Calculated properties

[HSE06 hybrid DFT] 4H-SiC, Ru_{Si}, substitutional site 2b, coordination number 4 with C ligands, mean bond length at the site 1.89 Å: nearest-neighbour distance dNN of Ru (neighbour: C), charge +1 = 1.95 Å, distance of the Ru atom from the lattice site, charge +1 = 0.02 Å, nearest-neighbour distance dNN of Ru (neighbour: C), charge 0 = 1.96 Å, distance of the Ru atom from the lattice site, charge 0 = 0.01 Å, nearest-neighbour distance dNN of Ru (neighbour: C), charge -1 = 2.00 Å, distance of the Ru atom from the lattice site, charge -1 = 0.02 Å